Calculated properties

GGA-PBEsol run on ordered Ga0.5In1.5O3 in No. 6 finished: density = 6.787 g/cm³, mean distance to the nearest neighbour = 2.032 Å, lattice constant a = 5.913 Å, lattice constant b = 3.401 Å, lattice constant c = 6.512 Å, β of the conventional cell = 107.6 °
GGA-PBEsol run on rock-salt scandium phosphide in No. 225, neutral P vacancy defect, 32-site supercell finished: mean outward shift of the defect site's first shell of neighbours = 0.068 Å, largest shift of a host atom = 0.068 Å